compound, system, theory, remark, "log10(r_net / s⁻¹) per site at 150 °C, competing reactions neglected", "log10(r_net / s⁻¹) per site at 250 °C, competing reactions neglected", "log10(r_net / s⁻¹) per site at 350 °C, competing reactions neglected", "log10(r_net / s⁻¹) per site at 450 °C, competing reactions neglected"
"methylated a-SiO₂ representing SiOCH, with surface densities of 2.8 nm⁻² for Si-CH₃ and 1.4 nm⁻² for OH", "reaction O-H* + Mo(PhEt)2 → O-Mo(PhEt)(PhEt·H)* (Mo(PhEt)2 = bis(ethylbenzene)molybdenum), at a gas pressure of 10 Pa, in a 1.45 nm² simulation cell", transition-state theory on r2SCAN+rVV10, "this method missed its lab check on sticking probabilities; a lower path may exist; one patch of a glass that a learned potential made; the product can fall back, so it assumes a further step that takes 1 s; the saddle may be that of another motion; the slab may have a lower form", -10.0, -11.0, -11.7, -12.2
bare tungsten(110), "reaction CF3C2H4SH → C3H4F3S* + H* (by S-H scission), at a gas pressure of 10 Pa, in a 1.13 nm² simulation cell", transition-state theory on r2SCAN+rVV10, this method missed its lab check on sticking probabilities; an upper limit; no saddle was found, 4.4, 4.3, 4.3, 4.2